We ran rigid-ion Morse (force field) on MgZn5O6 (P31m, no. 157) and found that its G_VRH is 37.52 GPa, its Hill-averaged Young's modulus is 103.6 GPa, its maximum phonon frequency at Γ (simulation cell) is 653.0 cm-1, its E_mix (ref. ZnO and MgO, both P63mc) is -0.404 meV per atom, its isotropic Poisson ratio (VRH) is 0.381 and its longitudinal sound velocity vl (polycrystalline) is 6.071 km/s.